[SevenNet-l3i5 (machine-learned potential)] BaSeS3 in P21/m, No. 11: atomic volume = 29.0 Å³ per atom